Calculated properties

MACE-MPA-0 (machine-learned potential) run on MnIrCaSi2 (I-4m2, no. 119) (remark: without LO-TO splitting) finished: highest Γ-point phonon frequency = 338 1/cm
PBEsol run on InZn2AgO4 (I-42m, no. 121) (remark: without LO-TO splitting) finished: highest Γ-point phonon frequency = 553 1/cm
r2SCAN run on Fe5Ga (C2/m) (remark: without LO-TO splitting) finished: highest Γ-point phonon frequency = 317 1/cm
r2SCAN run on Ga5Al2As4Sb3 (R3m), -1.5% biaxial strain in the (10-10) plane, other dimensions held (remark: without LO-TO splitting) finished: highest Γ-point phonon frequency = 386 1/cm
HSE06 run on ZnAg2CdBa (F222, no. 22) (remark: without LO-TO splitting) finished: highest Γ-point phonon frequency = 128 1/cm
PET-OMAD-S (machine-learned potential) run on Cr3Si-type RhNb3 (remark: without LO-TO splitting) finished: highest Γ-point phonon frequency = 262 1/cm
PBEsol run on HgAg2SiSTe3 (Cm, no. 8) (remark: without LO-TO splitting) finished: highest Γ-point phonon frequency = 496 1/cm
PBEsol run on GaNi4Hf (Cmmm, no. 65) (remark: without LO-TO splitting) finished: highest Γ-point phonon frequency = 387 1/cm
LDA run on AlZn3 (P-6m2, no. 187) (remark: without LO-TO splitting) finished: highest Γ-point phonon frequency = 191 1/cm
r²SCAN+rVV10 run on Sn2NbS2Se4 (P3m1, no. 156) (remark: without LO-TO splitting) finished: highest Γ-point phonon frequency = 351 1/cm
PBEsol run on K2RbH2F (I4/mmm, no. 139) (remark: without LO-TO splitting) finished: highest Γ-point phonon frequency = 737 1/cm
HSE06 run on VFeF6 (R-3) (remark: without LO-TO splitting) finished: highest Γ-point phonon frequency = 645 1/cm
MACE-MPA-0 (machine-learned potential) run on Rb2KTlBr4 (P2/m) (remark: without LO-TO splitting) finished: highest Γ-point phonon frequency = 104 1/cm
PBEsol run on BiIn4 (P-3m1, no. 164), +1.6% uniaxial strain along [1-100], other dimensions held (remark: without LO-TO splitting) finished: highest Γ-point phonon frequency = 113 1/cm
PBEsol run on Sr4Te3 (R-3m, no. 166), at 1 GPa (remark: without LO-TO splitting) finished: highest Γ-point phonon frequency = 155 1/cm
optB88-vdW run on Mg5BaP4 (P-3m1, no. 164) (remark: without LO-TO splitting) finished: highest Γ-point phonon frequency = 347 1/cm
HSE06 run on PtS (R3m) (remark: without LO-TO splitting) finished: highest Γ-point phonon frequency = 386 1/cm
r2SCAN run on Cu2ScYO2Te2 (P4mm, no. 99) (remark: without LO-TO splitting) finished: highest Γ-point phonon frequency = 504 1/cm
LDA run on AgAsCO (P21/m) (remark: without LO-TO splitting) finished: highest Γ-point phonon frequency = 1889 1/cm
PBEsol run on ZnO (P6_3mc, no. 186) (remark: without LO-TO splitting) finished: highest Γ-point phonon frequency = 542 1/cm
r2SCAN run on TaNbPt2Pd8 (C2/m), +4.5% uniaxial strain along [100], other dimensions held (remark: without LO-TO splitting) finished: highest Γ-point phonon frequency = 191 1/cm
PET-OMat-S (machine-learned potential) run on GaCd2LiSe4 (I-4, no. 82) (remark: without LO-TO splitting) finished: highest Γ-point phonon frequency = 335 1/cm
PBEsol run on Li5NBr2 (Immm, no. 71), +3.38% shear strain between [010] and [100] (remark: without LO-TO splitting) finished: highest Γ-point phonon frequency = 660 1/cm
HSE12s run on LuCaSeS (R3m, no. 160) (remark: without LO-TO splitting) finished: highest Γ-point phonon frequency = 282 1/cm